eta-Zn2Mg(0001) surface by r2SCAN => surface energy 1.01 J/m2
silver beryllium aluminum telluride (AgBeAlTe3) (space group Cc, No. 9) by HSE06 => calculated band gap 2.52 eV
Tl3Lu3WO12 (space group R3) by r2SCAN => energy of formation -2.35 eV/atom
Sr7EuMg8O16 (space group Pm) by r2SCAN0 => energy of formation -2.89 eV/atom